Calculated properties

- gaseous Ti(C13H14)(OMe)(Me) (C13H14 has SMILES CC(C)(c1ccc[cH-]1)c1ccc[cH-]1), from the crystal with space group P21/c, 4 formula units per primitive cell, hypothetical packing copied from the Zr analogue: rev-vdW-DF2 dipole moment 1.50 D, mean Ti-O bond length 1.838 angstrom, mean Ti-C bond length 2.393 angstrom